Computed values

Formula & System & Functional & Shortest Al-Mo distance [Å] & Bader charge of the Al solute [e] & Expansion normal to the boundary, relative to the clean one [Å] \\
\hline
Al at the Σ5 (310)[001] symmetric tilt grain boundary in bcc Mo & substituting for Mo, 3.19 solute atoms per nm² & r2SCAN meta-GGA & 2.56 & 1.12 & -0.02 \\